DFT results

orthorhombic Br3K3Mg4Se4 in Cmc21; r²SCANh; heat of formation: -1.69 eV per atom
rhombohedral KPtSi2 in R-3m; r²SCAN+rVV10; theoretical density: 5.40 g/cm³; cohesive energy: 4.51 eV per atom; density of states at the Fermi level: 0.62 per eV per atom
monoclinic mercury diiodide in C2/m; r²SCAN+D4; theoretical density: 6.07 g/cm³; energy relative to competing phases: 7 meV atom⁻¹; vs observed: HgI2 (P42/nmc): density 6.4 g/cm³ (300 K)
monoclinic CeN3Th in C2/m; r2SCAN meta-GGA; heat of formation: -1.56 eV per atom